First-principles data

## In2BPSb2 in I-4m2
DFT (PBEsol) results
density of states within about 0.2 eV of the Fermi level: 0.101 states/eV per atom
shear modulus (Hill average): 28.74 GPa
Young's modulus (Hill average): 74.92 GPa
elastic constant C11: 96.66 GPa
elastic constant C12: 42.18 GPa
elastic constant C13: 47.28 GPa

## Zr6MoSn intermetallic in Pm-3
DFT (PBEsol) results
density of states within about 0.2 eV of the Fermi level: 1.570 states/eV per atom

## Mg4RhPd2Au in R-3m, +2% uniaxial strain along [0001]
r2SCAN+SOC results
density of states within about 0.2 eV of the Fermi level: 0.402 states/eV per atom
energy relative to the unstrained cell: 3.059 meV/atom
uniaxial stress, positive in tension: 3.064 GPa

## Ca2SiAl in Cmcm
r2SCAN+D3(BJ)-ATM results
density of states within about 0.2 eV of the Fermi level: 0.480 states/eV per atom

## ordered In0.5Ga0.5Se in R3m
TASK results
density of states within about 0.2 eV of the Fermi level: 0.213 states/eV per atom
mean Fermi velocity: 6.382 10⁵ m/s

## zirconium scandium carbide (Zr4Sc2C3) in C2/m
optPBE-vdW results
density of states within about 0.2 eV of the Fermi level: 0.672 states/eV per atom

## Ga2SbS4 in I4/m, +1.6% biaxial strain parallel to (001)
DFT (PBEsol) results
remark: doubtful: a missing or small moment may come from starting with too little spin, or none
density of states within about 0.2 eV of the Fermi level: 0.614 states/eV per atom

## Ta4Ni3 intermetallic in P6/mmm
DFT-LDA results
density of states within about 0.2 eV of the Fermi level: 0.919 states/eV per atom

## molybdenum iridium silicide (Mo2IrSi3) in P4/mmm, +2% biaxial strain parallel to (110)
r2SCAN meta-GGA results
density of states within about 0.2 eV of the Fermi level: 0.618 states/eV per atom
energy relative to the unstrained cell: 10.26 meV/atom
mean in-plane stress, positive in tension: 5.580 GPa

## Ta3Cr2 in I4/mmm, on the lattice of Ta3Mo2
HSE06 hybrid DFT results
density of states within about 0.2 eV of the Fermi level: 0.953 states/eV per atom

## HfTaNb intermetallic in P3m1
PBEsol+SOC results
density of states within about 0.2 eV of the Fermi level: 1.283 states/eV per atom
mean Fermi velocity: 2.984 10⁵ m/s

## titanium zirconium nitride (Ti4ZrN4) in I4/m, -4.5% biaxial strain parallel to (001)
HSE06 hybrid DFT results
remark: doubtful: the average over energy may be far from the value at the Fermi level itself, and can even change the other way
density of states within about 0.2 eV of the Fermi level: 0.341 states/eV per atom

## scandium indium selenide (Sc2InSe) in R-3m
r2SCAN+SOC results
density of states within about 0.2 eV of the Fermi level: 0.531 states/eV per atom
mean Fermi velocity: 4.045 10⁵ m/s

## strontium aluminum silicide (SrAlSi2) in P-3m1
DFT (PBEsol) results
remark: doubtful
density of states within about 0.2 eV of the Fermi level: 0.225 states/eV per atom

## Ge2C in I41/amd
r2SCAN meta-GGA results
density of states within about 0.2 eV of the Fermi level: 0.096 states/eV per atom

## CoNi3Cu2 intermetallic in P3m1
DFT-LDA results
density of states within about 0.2 eV of the Fermi level: 1.022 states/eV per atom
spin polarisation near the Fermi level: -60.84 %
largest spin moment on one atom: 1.601 μB

## silver copper indium sulfide (AgCu2InS4) in I-42m, lattice parameters set to AgCu2GaS4 values
r2SCAN meta-GGA results
density of states within about 0.2 eV of the Fermi level: 0.611 states/eV per atom

## SrZnAgSn2 intermetallic in I-4m2, lattice parameters set to SrMgAgSn2 values
r2SCAN+D3(BJ) results
density of states within about 0.2 eV of the Fermi level: 0.218 states/eV per atom

## Ti4MgC2P in P-6m2
HSE06 hybrid DFT results
density of states within about 0.2 eV of the Fermi level: 0.459 states/eV per atom

## TiWVC3 in P3m1, -0.5% biaxial strain in the (10-10) plane
TPSS results
density of states within about 0.2 eV of the Fermi level: 0.473 states/eV per atom

## nickel monosilicide in Pmmn
vdW-DF3-opt2 results
density of states within about 0.2 eV of the Fermi level: 0.276 states/eV per atom
mean Fermi velocity: 5.895 10⁵ m/s

## zirconium diselenide in R-3m, lattice parameters set to ZrS2 values
optB88-vdW results
density of states within about 0.2 eV of the Fermi level: 0.123 states/eV per atom

## ordered MnFeHf0.5Zr0.5Si2 in C222, +5.4% [010]/[001] shear strain
AM05 results
density of states within about 0.2 eV of the Fermi level: 0.728 states/eV per atom
spin polarisation near the Fermi level: -32.45 %
largest spin moment on one atom: 2.255 μB

## MoIr2Cu intermetallic in P4/mmm
rev-vdW-DF2 results
density of states within about 0.2 eV of the Fermi level: 0.882 states/eV per atom
mean Fermi velocity: 4.966 10⁵ m/s